Calculated properties

Formula, Symmetry, Case, Theory, Result
Y2Ga2AlInN6, P1, -, DFT-LDA, CBM effective mass 0.38 m_e
BaLaFe₂O₆, No. 225, -, DFT-LDA, average volume per atom 11.0 Å3/atom
Pb₃CdS₂Te₂, No. 12, -, GLLB-SC, calculated band gap Eg 1.29 eV
ordered Sn₀.₅Ge₀.₅HfO₃, -, 2D slab, PBE0@PBE, calculated largest energy gap near the Fermi level 5.100 eV; calculated HOMO-LUMO gap 5.100 eV
ordered CsPbI₁.₅Cl₀.₅Br, No. 69, -, SevenNet-0 (machine-learned potential), average volume per atom 46.9 Å3/atom
CsGaS₂-mC16(001) surface, No. 15, 5.5 Å film, PBE+D3, E_vac − E_VBM 4.77 eV
ordered Ta₀.₇₅Nb₀.₂₅Cr₂, No. 156, -, DFT (r2SCAN), electronic DOS in a window of about ±0.4 eV centered on the Fermi energy 0.868 states/eV per atom; formation energy referenced to the P63/mmc phases of TaCr₂ and NbCr₂ 0.163 meV atom⁻¹
PtS₂, No. 164, "2D slab, 4 layers", PBE+D3(BJ), E_vac − E_CBM 4.86 eV
ordered Sn₀.₅Si₀.₅HfO₄, No. 44, -, SevenNet-l3i5 (machine-learned potential), average volume per atom 11.5 Å3/atom
SiGe5C6, P31m, -, hybrid DFT (HSE06), calculated Eg^dir 1.278 eV
LaCoSi, No. 129, "neutral interstitial hydrogen atom (Hᵢ), 24-atom cell, from the pure elements", DFT (PBEsol), formation energy -0.59 eV
Ta3Mo3N4, P4mm, "(110) surface, 8.6 Å film", DFT (PBE), E_vac − EF 3.51 eV